Calculated properties

r2SCAN meta-GGA predicts that La2Po2O7 (space group Fd-3m) has a B0 of 141 GPa. r2SCAN meta-GGA gives perovskite mercury titanate (space group R-3c, rhombohedral) a B0 of 205 GPa. r2SCAN meta-GGA gives yttrium iridate (Y2Ir2O7) (space group Fd-3m, cubic) a B0 of 218 GPa. r2SCAN meta-GGA gives Ti10Sn2C9 (space group R-3m) a B0 of 188 GPa. DFT-LDA predicts that alpha-quartz germanium(IV) oxide has a B0 of 41 GPa. In experiments on it, the bulk modulus is 30.5 GPa (quartz). r2SCAN meta-GGA gives W5Re2Ge2 (space group I4/mmm, tetragonal) a B0 of 275 GPa. r2SCAN meta-GGA predicts that Ni5Pt3 (space group P2/m) has a B0 of 215 GPa. r2SCAN+rVV10 gives SiAs2Te4 (space group P42/m) a B0 of 17 GPa. r2SCAN meta-GGA predicts that Zn12As7Te2 (space group C2/m) has a B0 of 61 GPa. r2SCAN meta-GGA predicts that InGaAl2N4 (space group I-42m, tetragonal) has a B0 of 188 GPa. r2SCAN+D4 predicts that Bi2SCl4 (space group I4/mcm, tetragonal) has a B0 of 18 GPa. r2SCAN meta-GGA gives MnBe2P2 (space group P-4m2) a B0 of 80 GPa.